Computed values

Task: estimate the DFT (LDA) result for a neutral Se vacancy (VSe) (site 2 of 2) in orthorhombic LiAlSe2 (lithium aluminum diselenide) (space group Pna2_1) (32-atom supercell, referenced to the pure elements) (remark: doubtful: it includes the strain energy of another functional's geometry).
Answer: formation enthalpy 3.3 eV

Q: What does DFT (r2SCAN) give for a substitutional As impurity at the Sn site (AsSn) in rhombohedral intermetallic AuCu5Sn6 (space group R-3) (1 in every 12 substituted)?
A: The unit cell dimension a is 7.213 Å, the lattice constant c is 15.28 Å, the average distance from the impurity site to the 6 nearest atoms is 2.626 Å and the relative variation of the volume per atom is -1.088 %.